α-cristobalite SiO2(101) surface with 4.9 single silanols/nm², etch step (*NH)Si(CH3)3 + H2O(g) → *NH2 + Si(CH3)3(OH)(g) (H2O breaking the last Si-N back bond), 1.63 nm² supercell / rev-vdW-DF2//r2SCAN+rVV10 (remark: not checked against measurements) / adsorption energy before reaction (negative if bound) -0.66 eV / reaction energy (from the separated reactants to the separated products) 0.15 eV / reaction energy (from the separated reactants to the separated products, at the best site found) -0.12 eV / reaction energy (from the separated reactants to the adsorbed products, before desorption) -0.47 eV
hydrogen-passivated Si0.5Ge0.5(100)-2×1 surface with a single H bonded to every dimer atom, etch step (*Ge)2(*SiH)Ge• + Cl2(g) → (*Ge)2(*SiH)GeCl + Cl(g) (the dangling bond taking Cl from Cl2), 1.22 nm² supercell / HSE06-D3(BJ)//r2SCAN+rVV10 with a ωB97M-V cluster correction (remark: not checked against measurements; one random arrangement of the alloy; without the halogen atom's spin-orbit coupling) / adsorption energy before reaction (negative if bound) -0.29 eV
(100) germanium with a 2×1 dimer reconstruction and every dimer atom singly H-terminated, etch step (*Ge)2(*GeH)GeF + H2O(g) → (*Ge)2GeF(OH) + *GeH2 (H2O breaking the Ge-Ge dimer bond), 1.28 nm² supercell / r2SCAN+rVV10 (remark: not checked against measurements) / adsorption energy before reaction (negative if bound) -0.46 eV
Si(100)-(2×1) surface with every surface dimer terminated by one Cl per atom, etch step (*Si)2SiCl2 + Br(g) → (*Si)SiBrCl2 + *Si• (Br• breaking the Si-Si back bond; once the site has reacted with 1 Cl2), surface unit cell of 1.18 nm² / rev-vdW-DF2//r2SCAN+rVV10 (remark: not checked against measurements; includes the strain of a crowded layer; without the halogen atom's spin-orbit coupling) / adsorption energy before reaction (negative if bound) -0.36 eV
amorphous InGaZnO4 with a surface OH density of 6.9 nm⁻², reaction OH* + HCOOH → O2CH* + H2O (surface group's replacement), 1.16 nm² surface cell / rev-vdW-DF2//r2SCAN+rVV10 (remark: not checked against measurements; a more strongly bound state lies off this path; one patch of a glass that a learned potential made; the gas binds more strongly elsewhere, from where a barrier would be higher) / adsorption energy before reaction (negative if bound) -0.95 eV
β-Si3N4(0001) with 6.0 NH2 and 6.0 NH per nm², etch step (*N)2SiF2 + SF4(g) → (*N)SiF3 + *N(SF3) (SF4 breaking the Si-N back bond; once the site has reacted with 1 HF; the site also has a dative bond to *NH2), 1.50 nm² cell / r2SCAN+rVV10 (remark: not checked against measurements) / adsorption energy before reaction (negative if bound) -0.76 eV / reaction energy (from the separated reactants to the product) 0.24 eV
bare rutile TiO2(110), etch step *TiF + HF(g) → *TiF-F + H (on 1 O) (HF splitting its H-F bond; once the site has reacted with 1 HF), 1.15 nm² cell / RPBE//r2SCAN+rVV10 (remark: not checked against measurements; sensitive to the slab's thickness) / adsorption energy before reaction (negative if bound) -0.22 eV / reaction energy (from the separated reactants to the product) -0.05 eV
clean Co(0001), reaction B2H6 → H* + B2H5* (dissociative adsorption), surface cell area 0.84 nm² / rev-vdW-DF2//r2SCAN+rVV10 (remark: not checked against measurements) / adsorption energy before reaction (negative if bound) -0.87 eV / reaction energy (from the separated reactants to the product) -1.38 eV
α-Al2O3(0001) bearing 15.3 bridging OH per nm² (hydroxylated), reaction O-Al(OMe)2* + H2O → O-Al(OH)(OMe)* + MeOH (co-reactant's ligand exchange; following O-H* + Al(OMe)3 → O-Al(OMe)2* + MeOH; the grafted Al is bonded to one O and two OH of the surface), 1.37 nm² surface cell / RPBE//r2SCAN+rVV10 (remark: not checked against measurements) / adsorption energy before reaction (negative if bound) -0.10 eV / reaction energy (from the separated reactants to the separated products) -0.08 eV / reaction energy (from the separated reactants to the separated products, at the best site found) -0.20 eV / reaction energy (from the separated reactants to the adsorbed products, before desorption) 0.17 eV / desorption energy of the gaseous product -0.25 eV
hydroxylated wurtzite ZnO(10-10), with 3.0 terminal OH, 3.0 bridging OH and 3.0 H2O per nm², reaction O-H* + MoO2Cl2 → O-MoO2Cl* + HCl (first ligand exchange), 1.34 nm² surface cell / HSE06-D3(BJ)//r2SCAN+rVV10 (remark: not checked against measurements; includes a rearrangement of the surface; other bonds change too) / adsorption energy before reaction (negative if bound) -1.43 eV
H-terminated Ge(001)-(2×1), reaction SiH2Cl2(g) + H* → SiHCl2* + H2(g) (exchange with a surface group; the two bonds swap partners) at a surface Sn atom next to Ge, surface cell area 2.56 nm² / RPBE//r2SCAN+rVV10 (remark: not checked against measurements) / adsorption energy before reaction (negative if bound) 0.25 eV / reaction energy (from the separated reactants to the separated products) -0.05 eV / reaction energy (from the separated reactants to the adsorbed products, before desorption) -0.01 eV / desorption energy of the gaseous product -0.04 eV
TiN(111), with a full layer of NH in the places of the next N, reaction N-H* + ZnEt2 → N-ZnEt* + C2H6 (first ligand exchange), 0.93 nm² cell / r2SCAN+rVV10 (remark: not checked against measurements) / adsorption energy before reaction (negative if bound) -0.60 eV / reaction energy (from the separated reactants to the separated products) -1.53 eV / reaction energy (from the separated reactants to the adsorbed products, before desorption) -1.82 eV / desorption energy of the gaseous product 0.29 eV
InP(110) clean surface, reaction AsH2C(CH3)3(g) → AsH2* + C(CH3)3* (dissociative adsorption; AsH2 goes to the In atom and C(CH3)3 to the P atom) at two bonded surface atoms (bare In and bare P), surface cell area 1.47 nm² / HSE06-D3(BJ)//r2SCAN+rVV10 (remark: not checked against measurements) / adsorption energy before reaction (negative if bound) -1.22 eV / reaction energy (from the separated reactants to the product) -1.62 eV
clean ZrN(100), etch step *Zr + *NH2 + HCl(g) → *Zr-Cl + NH3(g) (HCl turning NH2 into NH3; once the site has reacted with 2 HCl), surface unit cell of 1.36 nm² / RPBE//r2SCAN+rVV10 (remark: not checked against measurements) / adsorption energy before reaction (negative if bound) -0.40 eV / reaction energy (from the separated reactants to the separated products) -1.00 eV / reaction energy (from the separated reactants to the adsorbed products, before desorption) -1.96 eV
hydroxylated β-Ga2O3(010) surface (5.8 terminal OH nm⁻², 5.8 bridging OH nm⁻²), reaction O-H* + In(NMe2)3 → O-In(NMe2)2* + HNMe2 (first ligand exchange), surface cell area 1.37 nm² / RPBE//r2SCAN+rVV10 (remark: not checked against measurements; a more strongly bound state lies off this path) / adsorption energy before reaction (negative if bound) 0.07 eV
clean (11-20) surface of 4H-SiC, etch step PF3(g) → F (on 1 Si) + PF2 (on 1 C) (PF3 breaking its P-F bond), surface unit cell of 1.07 nm² / r2SCAN+rVV10 (remark: not checked against measurements) / adsorption energy before reaction (negative if bound) -0.85 eV / reaction energy (from the separated reactants to the product) -2.67 eV
(10-14) MgCl2 surface, ligand transfer Cl* + Ga(CH3)3 → CH3* + GaCl(CH3)2, which hands CH3 to a top Mg atom (originally bonded to 5 Cl), surface unit cell of 1.56 nm² / HSE06-D3(BJ)//r2SCAN+rVV10 (remark: not checked against measurements) / adsorption energy before reaction (negative if bound) -0.87 eV / reaction energy (from the separated reactants to the separated products) 1.15 eV
(100) LiF surface, ligand transfer F* + MoO2Cl2 → Cl* + MoO2FCl, which hands Cl to a top Li atom (originally bonded to 5 F), surface unit cell of 1.18 nm² / HSE06-D3(BJ)//r2SCAN+rVV10 (remark: not checked against measurements) / adsorption energy before reaction (negative if bound) -0.89 eV / reaction energy (from the separated reactants to the separated products) 0.22 eV
otherwise uncovered (11-20) surface of InN, reaction H2O(g) + H* → OH* + H2(g) (exchange with a surface group; the molecule's H atom bonds to the surface group's H atom, and the rest of the molecule stays on the surface) at a surface In atom, surface cell area 1.40 nm² / r2SCAN+rVV10 (remark: not checked against measurements) / adsorption energy before reaction (negative if bound) -1.54 eV / reaction energy (from the separated reactants to the separated products) -0.02 eV / reaction energy (from the separated reactants to the adsorbed products, before desorption) -0.16 eV / desorption energy of the gaseous product 0.14 eV
fluorinated C-type In2O3(111), 10.1 F per nm², etch step *InF3 + HF(g) → *InF3-F + H (on 1 O) (HF splitting its H-F bond), at a site with one In that starts bonded to O at 2.09, O at 2.17, O at 2.29, F at 2.11, F at 2.16 and F at 2.24 Å, 1.78 nm² cell / rev-vdW-DF2//r2SCAN+rVV10 (remark: not checked against measurements; the surface has many forms, and lower ones may exist) / adsorption energy before reaction (negative if bound) -0.82 eV